DFT results

α-cristobalite SiO2(101) with 4.9 single silanols per nm², band of the Hf-O stretch of O bonded to B and Hf (one mode per cell) at the reacting site after the step B-O-H* + HfCl4 → B-O-HfCl3* + HCl (earlier: BCl3 binds at O-H and loses Cl as HCl, then H2O replaces the grafted group's Cl with OH, releasing HCl (twice)), 1.6 nm² cell
functional: r2SCAN+rVV10
remark: the product may have lower forms
d_avg of the bonds involved in the stretching mode: 2.057 Å
longitudinal interatomic force constant (Cartesian IFC) of the bond: 10.6 eV/Å²